First-principles data

HSE06 with spin-orbit coupling predicts that Si3SbBr [P3m1] has an Eg,dir − Eg (HSE06+SOC) of 0.46 eV and a HSE06 band gap reduction due to spin-orbit coupling of 0.19 eV.